The (110) surface of InN (F-43m) (3.6 Å film) was studied in PET-OMAD-S (machine-learned potential), where its γ$_{surf}$ equals 1.23 J/m^2.
Within BLYP, the (11$\bar{2}$0) face of NbWCN (P3m1, #156) (7.4 Å film) (remark: doubtful: it includes the strain energy of another functional's geometry) is found to have a γ$_{surf}$ of 2.71 J/m^2.
Within r²SCAN, the (11$\bar{2}$0) face of CsSbF$_{6}$ (R$\bar{3}$, #148) (7.6 Å film) is found to have a γ$_{surf}$ of 0.11 J/m^2.
The (010) face of ordered AlP$_{0.75}$As$_{0.25}$ (Cm, #8) (9.8 Å film) was studied in GGA-PBE (remark: doubtful: it includes the strain energy of another functional's geometry), where its γ$_{surf}$ equals 0.87 J/m^2.
Within PW91, the (11$\bar{2}$0) face of ordered HgS$_{0.5}$Se$_{0.5}$ (P3m1, #156) (8.5 Å film) (remark: doubtful: it includes the strain energy of another functional's geometry) is found to have a γ$_{surf}$ of 0.11 J/m^2.
Within GGA-PBE, the (11$\bar{2}$0) face of Nb$_{2}$C (P$\bar{3}$m1, #164) (7.8 Å film) is found to have a γ$_{surf}$ of 2.95 J/m^2.
The (110) face of Ru$_{2}$PtNi (Pmmm, #47) (6.5 Å film) was studied in GGA-PBEsol, where its γ$_{surf}$ equals 2.31 J/m^2.
Within GGA-PBE, the (11$\bar{2}$0) face of AlV (P$\bar{6}$m2, #187) (8.2 Å film) (remark: doubtful: it includes the strain energy of another functional's geometry) is found to have a γ$_{surf}$ of 1.96 J/m^2.
Within WC, the (11$\bar{2}$0) face of ordered Cd$_{0.5}$Zn$_{0.5}$O (P3m1, #156) (6.9 Å film) (remark: doubtful: it includes the strain energy of another functional's geometry) is found to have a γ$_{surf}$ of 0.70 J/m^2.
The (010) face of ordered NiGe$_{0.5}$Si$_{0.5}$ (P2$_{1}$/m, #11) (3.4 Å film) was studied in GGA-PBEsol (remark: doubtful: it includes the strain energy of another functional's geometry), where its γ$_{surf}$ equals 1.57 J/m^2.
The (001) face of Ta$_{2}$NbGe$_{3}$Si$_{3}$ (C2, #5) (13.3 Å film) was studied in GGA-PBE (remark: doubtful: it includes the strain energy of another functional's geometry), where its γ$_{surf}$ equals 1.98 J/m^2.
Within GGA-PBEsol, the (10-10) surface of Cd5MgS5Se (P31m) (12.4 Å film) is found to have a γ$_{surf}$ of 0.39 J/m^2.
The (001) face of B20 NiSi (P2$_{1}$3, #198) (6.7 Å film) was studied in GGA-PBEsol, where its γ$_{surf}$ equals 1.13 J/m^2.
Within LDA, the (0001) face of Hf$_{3}$Sb (P6$_{3}$/mmc, #194) (10.3 Å film) (remark: doubtful: it includes the strain energy of another functional's geometry) is found to have a γ$_{surf}$ of 1.40 J/m^2.
Within r²SCAN, the (100) surface of ThGe2 (Cmmm) (4.0 Å film) is found to have a γ$_{surf}$ of 1.11 J/m^2.
Within r²SCAN, the (100) surface of FeAs2 (Pnnm) (7.9 Å film) is found to have a γ$_{surf}$ of 2.27 J/m^2.